{"compound": "AlSb (aluminum antimonide)", "system": "(11-20) film, approx. thickness 11 Å, P instead of the outermost Sb", "method": "DFT-HSE06", "electron affinity χ [eV]": 3.84}
{"compound": "AlGaAs2(11-20) slab", "space_group": "R3m", "system": "thickness t = 8.0 Å", "method": "DFT-HSE06", "electron affinity χ [eV]": 3.86}
{"compound": "beta-TaNO(001) slab", "system": "thickness t = 7.6 Å", "expt.": "bulk TaNO (P21/c): band gap 2.4 eV (powder, metal-loaded photocatalyst)", "method": "DFT (LDA)", "calculated electronic band gap [eV]": 1.75}
{"compound": "Cu2As(001) slab", "space_group": "P4/nmm", "system": "thickness t = 5.9 Å", "method": "LDA (VWN)", "density of states within about 0.2 eV of the Fermi energy [states/eV per atom]": 0.458}
{"compound": "TiGeSi", "system": "(010) film, about 9 Å thick (on the ordered crystal's own axes), with V for the outermost Ge", "method": "DFT-r2SCAN", "density of states within about 0.2 eV of the Fermi energy [states/eV per atom]": 0.594, "spin polarisation near the Fermi level [%]": 9.77, "largest single-site spin moment (m_max) [μB]": 1.658}
{"compound": "wurtzite cadmium telluride(11-20) slab", "space_group": "P63mc", "system": "thickness t = 6.9 Å", "expt.": "CdTe (phase not stated): ionisation energy 5.78 eV (photothreshold)", "method": "HSE06@PBE", "ionization potential [eV]": 5.88}
{"compound": "CdPbSe2", "space_group": "P3m1", "system": "neutral selenium vacancy (site 2 of 4), 32-atom cell, μ_i = μ_i(pure element)", "method": "rev-vdW-DF2", "defect formation energy [eV]": 2.29}
{"compound": "ZrO2", "space_group": "Pca21", "system": "neutral O vacancy (4-fold site), 24-atom cell", "expt.": "undoped ZrO2 (phase not stated): band gap 5.8 eV (indirect)", "method": "DFT-r2SCAN", "calculated widest gap in the density of states around E_F [eV]": 2.477, "calculated highest occupied to lowest unoccupied eigenvalue gap [eV]": 1.352}
{"compound": "GeSi7(010) slab", "space_group": "Cmm2", "system": "d_slab = 19.0 Å, hydrogen termination", "method": "DFT (LDA)", "ionization potential [eV]": 4.52}
{"compound": "rock-salt thallium(I) iodide(110) slab", "system": "thickness t = 10.1 Å", "expt.": "TlI (Cmcm): ionisation energy 5.6 eV (photoelectric emission)", "method": "DFT-PBE", "ionization potential [eV]": 5.46}
{"compound": "MoN (molybdenum mononitride)", "space_group": "P3m1", "system": "neutral molybdenum vacancy, Mo-rich case, periodic cell with 36 atoms", "method": "DFT (LDA)", "remark": "doubtful: it includes the strain energy of another functional's geometry", "defect formation energy [eV]": -0.27}
{"compound": "ZnBe3O4(110) slab", "space_group": "Amm2", "system": "thickness t = 5.1 Å", "method": "DFT-PBEsol", "electron affinity χ [eV]": 3.46}
{"compound": "GaAl2PAs2(100) slab", "space_group": "Imm2", "system": "thickness t = 4.0 Å", "method": "DFT-PBEsol", "electron affinity χ [eV]": 3.75}
{"compound": "monoclinic hafnia(010) slab", "system": "thickness t = 10.4 Å", "expt.": "bulk HfO2 (monoclinic, P21/c): band gap 5.8 eV", "method": "PBE0@PBE", "calculated electronic band gap [eV]": 4.05}
{"compound": "ScSbO4", "space_group": "I-4", "method": "DFT-r2SCAN", "calculated widest gap in the density of states around E_F [eV]": 4.360, "calculated highest occupied to lowest unoccupied eigenvalue gap [eV]": 4.360}
{"compound": "TiHfSr2O6", "space_group": "I4/m", "system": "niobium incorporated on the hafnium sublattice, 1/4 substitution", "method": "DFT-PBEsol", "remark": "doubtful", "net spin magnetic moment per cell [μB]": 0.259, "largest single-site spin moment (m_max) [μB]": 0.032}
{"compound": "TaWMo2Se8", "space_group": "Pmm2", "system": "neutral Se vacancy (site 1 of 4), 24-atom cell", "method": "DFT (LDA)", "density of states within about 0.4 eV of the Fermi energy [states/eV per atom]": 0.372}
{"compound": "Al5GaN6", "space_group": "P31m", "method": "SevenNet-l3i5+D3(BJ) (machine-learned potential)", "Voigt–Reuss–Hill shear modulus [GPa]": 112.2, "Young's modulus (Voigt–Reuss–Hill average) [GPa]": 283.7, "c11 [GPa]": 363.9, "c12 [GPa]": 142.4, "c13 [GPa]": 106.5, "c33 [GPa]": 364.2}
{"compound": "In3Al2P5", "space_group": "R3m", "system": "(11-20) surface, 6.1 Å film", "method": "DFT-PBE", "average nearest-neighbor distance [Å]": 2.454, "vertical distance between the film's topmost and bottommost nuclei [Å]": 4.739, "shortest nearest-neighbor distance [Å]": 2.329}
{"compound": "MoW3Si8", "space_group": "Cmmm", "system": "neutral tungsten vacancy (site 2 of 2), 36-atom cell, μ_i = μ_i(pure element)", "method": "DFT-PBE", "defect formation energy [eV]": 3.05}
{"compound": "H5As3O10", "space_group": "P-1", "system": "neutral O vacancy (site 2 of 5), 36-atom cell", "method": "rev-vdW-DF2", "calculated widest gap in the density of states around E_F [eV]": 3.274, "calculated highest occupied to lowest unoccupied eigenvalue gap [eV]": 3.274}
{"compound": "Sn2CuAu", "space_group": "Imm2", "method": "DFT-PBE", "mean atomic volume [Å³/atom]": 21.6}
{"compound": "LaSbTe", "space_group": "P4/nmm", "system": "(100) surface, 6.5 Å film", "method": "DFT-PBEsol", "electron work function [eV]": 4.27}
{"compound": "MoTaSe3Te", "space_group": "P3m1", "system": "neutral copper at an interstitial site, 24-atom cell, μ_i = μ_i(pure element)", "method": "DFT (LDA)", "remark": "doubtful: it includes the strain energy of another functional's geometry", "defect formation energy [eV]": 0.81}